| formula | case | method | remark | thermochemical onset at 0 K [eV] |
|---|---|---|---|---|
| gas-phase electron-impact dissociative ionization e + InHI<sub>2</sub> → InHI⁺ + I + 2e | - | CCSD(T)//ωB97X-D3(BJ) | not checked against measurements | 9.81 |
| gas-phase dissociative ionization e⁻ + IrH(chd) → IrH + chd⁺ + 2 e⁻ | chd: 1,3-cyclohexadiene | ωB97M-V//ωB97X-D3(BJ) | not checked against measurements | 10.80 |
| gas-phase dissociative electron attachment e⁻ + VMe4 → VMe3⁻ + CH3 | - | ωB97M-V//ωB97X-D3(BJ) | not checked against measurements | 1.05 |
| the gas-phase ion-pair formation e⁻ + Ti(NCO)(OMe)3 → Ti(OMe)3⁺ + NCO⁻ + e⁻ | - | ωB97M-V//ωB97X-D3(BJ) | not checked against measurements | 7.50 |
| gas-phase electron-impact dissociative ionization e + SbOBr<sub>3</sub> → SbBr<sub>3</sub>⁺ + O + 2e | - | CCSD(T)//ωB97X-D3(BJ) | not checked against measurements | 12.23 |
| gas-phase dissociative ionization e⁻ + SnMeEt → SnEt + CH3⁺ + 2 e⁻ | - | CCSD(T)//ωB97X-D3(BJ) | not checked against measurements | 12.18 |
| gas-phase dissociative ionization e⁻ + GeH2(OMe)2 → GeH(OMe)2 + H⁺ + 2 e⁻ | - | B2GP-PLYP-D3(BJ)//ωB97X-D3(BJ) | not checked against measurements | 17.02 |
| gas-phase dissociative ionization e⁻ + ZnEt(CF3) → ZnEt + CF3⁺ + 2 e⁻ | - | B2GP-PLYP-D3(BJ)//ωB97X-D3(BJ) | not checked against measurements | 12.16 |
| gas-phase dissociative ionization e⁻ + TiCp(NMe2) → Ti(NMe2)⁺ + Cp + 2 e⁻ | - | ωB97M-V//ωB97X-D3(BJ) | not checked against measurements | 10.18 |
| the gas-phase ion-pair formation e⁻ + SiH(OEt) → Si(OEt)⁺ + H⁻ + e⁻ | - | PBE0-D3(BJ)//ωB97X-D3(BJ) | not checked against measurements | 8.66 |
| gas-phase dissociative ionization e⁻ + HfCl3(OEt) → HfCl3 + OEt⁺ (rearranged) + 2 e⁻ | - | ωB97M-V//ωB97X-D3(BJ) | not checked against measurements | 11.62 |
| gas-phase dissociative electron attachment e⁻ + TiCl3(OSiMe3) → TiCl3⁻ + OSiMe3 | - | r2SCAN-D4//ωB97X-D3(BJ) | not checked against measurements | 3.09 |
| gas-phase dissociative ionization e⁻ + MoO2Cl(OiPr) → MoOCl(OiPr)⁺ + O + 2 e⁻ | - | B2GP-PLYP-D3(BJ)//ωB97X-D3(BJ) | not checked against measurements | 14.38 |
| gas-phase dissociative ionization e⁻ + CF2=C=CF2 → C3F3⁺ + F + 2 e⁻ | parent molecule: tetrafluoroallene | B2GP-PLYP-D3(BJ)//ωB97X-D3(BJ) | this method's mean absolute error is over its lab check's limit | 13.01 |
| gas-phase dissociative electron attachment e⁻ + mmp → CH3OCH2C(CH3)2 + O⁻ | parent molecule: 1-methoxy-2-methyl-2-propoxyl radical | r2SCAN-D4//ωB97X-D3(BJ) | not checked against measurements | 2.54 |
| the gas-phase dissociative electron attachment e⁻ + SiMe2(iPr) → SiMe(iPr) + CH3⁻ | - | r2SCAN-D4//ωB97X-D3(BJ) | not checked against measurements | 2.94 |
| the gas-phase dissociative electron attachment e⁻ + TiS → Ti⁻ + S | - | CCSD(T)//ωB97X-D3(BJ) | not checked against measurements; some of this molecule's thresholds have a large triples correction | 4.66 |
| dissociative electron capture by gaseous GaCl(NH<sub>3</sub>) to form the GaCl⁻ anion and neutral NH<sub>3</sub> | - | PBE0-D3(BJ)//ωB97X-D3(BJ) | not checked against measurements | 0.15 |
| gas-phase EI fragmentation pathway HfF(NH<sub>2</sub>) + e⁻ → [HfF]⁺ + NH<sub>2</sub> + 2e⁻ | - | r2SCAN-D4//ωB97X-D3(BJ) | not checked against measurements; the spin-orbit correction may lower a closed shell slightly too much | 11.39 |
| gas-phase ion-pair formation e⁻ + SnMe3(SiH3) → SnMe2(SiH3)⁺ + CH3⁻ + e⁻ | - | r2SCAN-D4//ωB97X-D3(BJ) | not checked against measurements | 9.27 |
| gas-phase dissociative electron attachment e⁻ + GeH3(SiMe3) → GeH3 + SiMe3⁻ | - | CCSD(T)//ωB97X-D3(BJ) | not checked against measurements | 2.35 |
| the gas-phase dissociative ionization e⁻ + RhO(OH) → Rh(OH) + O⁺ + 2 e⁻ | - | PBE0-D3(BJ)//ωB97X-D3(BJ) | not checked against measurements | 17.92 |
| the gas-phase dissociative electron attachment e⁻ + SiMe2Et → SiMeEt + CH3⁻ | - | B2GP-PLYP-D3(BJ)//ωB97X-D3(BJ) | not checked against measurements | 2.72 |
| the gas-phase dissociative electron attachment e⁻ + GeH2 → GeH⁻ + H | - | ωB97M-V//ωB97X-D3(BJ) | not checked against measurements | 1.84 |
| the gas-phase dissociative ionization e⁻ + ScMe2(OH) → ScMe2 + OH⁺ + 2 e⁻ | - | ωB97M-V//ωB97X-D3(BJ) | not checked against measurements | 18.50 |
| gas-phase dissociative electron attachment e⁻ + SiMe3(OAc) → SiMe2(OAc)⁻ (rearranged) + CH3 | - | PBE0-D3(BJ)//ωB97X-D3(BJ) | not checked against measurements | 2.62 |
| gas-phase dissociative electron attachment e⁻ + W(CO)(NH3) → W(NH3)⁻ (as loosely held pieces) + CO | - | r2SCAN-D4//ωB97X-D3(BJ) | not checked against measurements | 1.61 |
| the gas-phase dissociative ionization e⁻ + SiMe2(iPr) → SiMe(iPr) + CH3⁺ + 2 e⁻ | - | PBE0-D3(BJ)//ωB97X-D3(BJ) | not checked against measurements | 12.84 |
| dissociative electron attachment to gas-phase MoCl<sub>2</sub>Br<sub>3</sub> yielding Cl⁻ and MoClBr<sub>3</sub> | - | CCSD(T)//ωB97X-D3(BJ) | not checked against measurements; some of this molecule's thresholds have a large triples correction | -1.68 |
| gas-phase electron-impact dissociative ionization e + RhOBr → RhBr⁺ + O + 2e | - | CCSD(T)//ωB97X-D3(BJ) | not checked against measurements; some of this molecule's thresholds have a large triples correction | 12.63 |
| gas-phase EI fragmentation pathway SiF<sub>3</sub>(OH) + e⁻ → [SiF<sub>3</sub>]⁺ + OH + 2e⁻ | - | CCSD(T)//ωB97X-D3(BJ) | not checked against measurements | 15.08 |
| gas-phase ion-pair formation e⁻ + SbH2(tBu) → SbH(tBu)⁺ (rearranged) + H⁻ + e⁻ | - | ωB97M-V//ωB97X-D3(BJ) | not checked against measurements | 9.56 |